First-principles data

Task: estimate the PBE+D3(BJ) result for PVS2Se2 (#156).
Answer: average volume per atom 18 Å3/atom